r2SCAN gives Ga2Au2MgY (P-3m1, No. 164) a states at the Fermi level per eV per atom of its element (Y 4d) of 0.90, a states at the Fermi level per eV per atom of its element (Au 5d) of 0.11, a states at the Fermi level per eV per atom of its element (Ga 4s) of 0.023 and a states at the Fermi level per eV per atom of its element (Ga 4p) of 0.59.
r2SCAN gives Al2Zn3Cu4 (P-3m1, No. 164) a mean interband ε2 from 800 to 2500 nm of 6.3.